Calculations on the (100) face of LaCuOSe (lanthanum copper oxyselenide) in P4/nmm (slab thickness = 8.0 Å) with HSE03 yield an electron affinity (EA) of 1.86 eV.

With DFT (PBEsol), we obtain for the (110) surface of NiCuAl2 in P4/mmm (4.1 Å film) an average nearest-neighbor distance of 2.464 Å, a slab thickness between the outermost nuclei of 2.148 Å and a closest atom–atom distance of 2.435 Å.

With MEAM (force field), we obtain for a MnFe₂Co₂(010) slab in Imm2 (slab thickness = 6.9 Å) a specific surface energy of 2.16 J/m².

With DFT (PBE), we obtain for a RuIr(110) slab in P4/mmm (slab thickness = 9.5 Å) a mean density of states in a window of roughly ±0.2 eV centred on EF of 1.193 states/eV per atom.

With LDA (VWN), we obtain for 2H-WSSe a hole effective mass (harmonic mean over directions) of 0.715 m₀.

Calculations on an ultrathin sheet of skippenite (Bi₂Se₂Te) (1-layer slab) with DFT (LDA) yield an electron affinity (EA) of 5.06 eV.

With DFT (LDA), we obtain for the (001) surface of SnGe5 in C2/m (10.7 Å film, hydrogen-capped) an ionization energy of 4.69 eV.

With WC, we obtain for a neutral Si-on-Ge antisite (next to 2 Ge and 2 Si) in ordered Sn₀.₂₅Si₀.₂₅Ge₀.₅ in Pmm2 (32-atom supercell) a theoretical gap between the highest occupied and lowest unoccupied levels of 0.000 eV.

Calculations on a B2 PdAl(110) slab (slab thickness = 10.9 Å) with LDA (VWN) yield a mean density of states in a window of roughly ±0.2 eV centred on EF of 0.363 states/eV per atom.

With DFT (PBEsol), we obtain for an In₂GaAs₃(100) slab in Imm2 (slab thickness = 4.2 Å) an electron affinity (EA) of 3.63 eV.

With PET-OMat-S (machine-learned potential), we obtain for PdNiSi₂ in Pmn2₁ an enthalpy of formation of -0.45 eV per atom.

With DFT (PBEsol), we obtain for a TaVN₂(100) slab in Imm2 (slab thickness = 7.1 Å) an average nearest-neighbor distance of 2.041 Å, a slab thickness between the outermost nuclei of 5.632 Å and a closest atom–atom distance of 1.955 Å.

Calculations on a fcc platinum(001) slab (slab thickness = 7.8 Å) with DFT (PBEsol) yield a mean density of states in a window of roughly ±0.2 eV centred on EF of 1.734 states/eV per atom.

With DFT (PBEsol), we obtain for a MgSnO₂(010) slab in P2₁/m (slab thickness = 3.6 Å) an electron affinity (EA) of 3.02 eV.

With DFT (LDA), we obtain for the (100) surface of α-CsHF2 in I4/mcm (12.2 Å film) an ionization energy of 7.62 eV.

With SevenNet-0 (machine-learned potential), we obtain for Al4BP5 in Cm a transverse elastic wave velocity in the polycrystal of 3.918 km s⁻¹ and an elastic-constant Debye temperature TD of 492.1 K.

Calculations on a TaAl(010) slab in Cmmm (slab thickness = 6.3 Å) with PET-OMat-S (machine-learned potential) yield a specific surface energy of 1.95 J/m².

With MACE-MPA-0 (machine-learned potential), we obtain for the (11-20) surface of BiCu in P63/mmc (4.4 Å film) a specific surface energy of 0.51 J/m².

With WC, we obtain for the (100) surface of TaNi3 in Pmmn (8.4 Å film) a theoretical Eg of 0.00 eV.

Calculations on InB₂P₃ in Imm2 with DFT (LDA) (remark: doubtful: it includes the strain energy of another functional's geometry) yield an enthalpy of formation of -0.15 eV per atom.

Calculations on a thin (110)-oriented layer of NiPt (approximately 12 Å thick, {100} in cubic notation) with DFT (PBE) yield a mean density of states in a window of roughly ±0.2 eV centred on EF of 1.509 states/eV per atom, a spin polarization P close to the Fermi level of -56.61 % and a highest spin magnetic moment among all atomic sites of 0.814 Bohr magnetons.

With optB86b-vdW, we obtain for a neutral Ga-on-Al antisite in Sc2Ga2AlN5 in R-3m (40-atom cell, from the pure elements) (remark: doubtful: it includes the strain energy of another functional's geometry) an E_form of 2.43 eV.

Calculations on a sheet of Mo3S4SeTe in Cm (2 layers) with r2SCAN+D3(BJ) (remark: doubtful) yield an ionization energy of 4.84 eV.

With PBE0@PBE, we obtain for a monoclinic gallium(III) sulfide(010) slab in Cc (slab thickness = 9.5 Å) a theoretical direct band gap of 3.798 eV. Measurements on bulk Ga2S3 (Cc) find a band gap of 3.2 eV.